[PET-MAD-S 1.6 (machine-learned potential)] In3Al2Sb3P2 [C2/m]: Voigt–Reuss–Hill shear modulus = 24.24 GPa, polycrystalline Young's modulus (Hill) = 64.43 GPa, Poisson's ratio from the Hill-averaged bulk and shear moduli = 0.329, longitudinal sound velocity v_l (polycrystalline) = 4.005 km s⁻¹, transverse wave speed c_T in a polycrystalline solid = 2.022 km s⁻¹, Θ_D (elastic) = 236.9 K
[PET-OMAD-S (machine-learned potential)] B3CZr4 [#221]: Voigt–Reuss–Hill shear modulus = 100.9 GPa, polycrystalline Young's modulus (Hill) = 252.3 GPa, elastic constant C11 = 379.1 GPa, elastic constant C12 = 63.11 GPa, elastic constant C44 = 74.13 GPa, Poisson's ratio from the Hill-averaged bulk and shear moduli = 0.250
[HSE06 hybrid DFT] Co2Ga3Mn [#123] (remark: doubtful): Voigt–Reuss–Hill shear modulus = 62.95 GPa, polycrystalline Young's modulus (Hill) = 159.2 GPa, elastic constant C11 = 183.0 GPa, elastic constant C12 = 73.57 GPa, elastic constant C13 = 87.38 GPa, elastic constant C33 = 151.0 GPa
[HSE06 hybrid DFT] Ga2Mg6Ni [#189]: Voigt–Reuss–Hill shear modulus = 27.81 GPa, polycrystalline Young's modulus (Hill) = 70.56 GPa, elastic constant C11 = 99.65 GPa, elastic constant C12 = 36.10 GPa, elastic constant C13 = 33.88 GPa, elastic constant C33 = 62.86 GPa
[r2SCAN meta-GGA] BaO8Se2Sr [#164]: Voigt–Reuss–Hill shear modulus = 17.14 GPa, polycrystalline Young's modulus (Hill) = 46.03 GPa, elastic constant C11 = 74.97 GPa, elastic constant C12 = 41.12 GPa, elastic constant C13 = 33.58 GPa
[SG4] CdHg4Se2Te3 [#119]: Voigt–Reuss–Hill shear modulus = 13.30 GPa, polycrystalline Young's modulus (Hill) = 36.29 GPa, elastic constant C11 = 68.32 GPa, elastic constant C12 = 26.84 GPa, elastic constant C13 = 39.19 GPa, elastic constant C33 = 53.37 GPa
[MACE-MPA-0 (machine-learned potential)] AlInO7Zn4 [#194]: Voigt–Reuss–Hill shear modulus = 50.16 GPa, polycrystalline Young's modulus (Hill) = 134.8 GPa, elastic constant C11 = 210.8 GPa, elastic constant C12 = 114.8 GPa, elastic constant C13 = 100.2 GPa, elastic constant C33 = 244.2 GPa
[MACE-MPA-0 (machine-learned potential)] Mg2O4SnZn [#12]: Voigt–Reuss–Hill shear modulus = 39.55 GPa, polycrystalline Young's modulus (Hill) = 97.78 GPa, Poisson's ratio from the Hill-averaged bulk and shear moduli = 0.236, longitudinal sound velocity v_l (polycrystalline) = 4.702 km s⁻¹, transverse wave speed c_T in a polycrystalline solid = 2.763 km s⁻¹, Θ_D (elastic) = 399.5 K